With r²SCAN+rVV10, we obtain for pyridine adsorbed on bare diamond(100), with symmetric dimers (2×1) (coverage 0.99 × 10¹⁴ cm⁻², molecular state) (remark: this method missed its lab check) an electronic adsorption energy ΔE_ads, exothermic negative of -5.85 eV.